DFT results

We ran DFT-LDA on Rh2NiCu (Cm) (-0.75% uniaxial strain along [100]) and found that its first-shell Cu bond distance (max.) is 2.633 Å and its ⟨ε_⊥⟩ is 0.302 %. We ran r²SCAN on Cu4Na2S3 (C2/m, no. 12) (+2.4% biaxial strain in the (010) plane) and found that its first-shell Cu bond distance (max.) is 2.781 Å and its lattice strain perpendicular to the (010) planes is -1.377 %. When Al3Cu4Ru3 (Pm, no. 6) (at 10 GPa) is calculated with r²SCAN (remark: doubtful), the first-shell Cu bond distance (max.) is 2.990 Å. We ran GGA-PBEsol on As2CuP2Pd5 (Fmm2, no. 42) (+2.4% biaxial strain in the (010) plane) and found that its first-shell Cu bond distance (max.) is 3.085 Å and its lattice strain perpendicular to the (010) planes is -3.585 %.